Formula; Symmetry; System; Theory; Remark; Huang–Rhys factor on the q = 0 potential energy surface, starting from the q = -1 structure; Effective phonon energy ħΩ in charge state 0, along the 0/-1 configuration coordinate [meV]; Effective phonon energy ħΩ in charge state -1, along the 0/-1 configuration coordinate [meV]
monoclinic HfO2; P21/c; Al on Hf's site next to Al on Hf's site, net spin 0 μB at charge 0 and 1 μB at charge -1, in a metastable form at charge -1; HISS; "a lower electronic state was found; one charge is never the lowest (negative U); one vibration describes it poorly; such values missed their lab check"; 62; 66; 29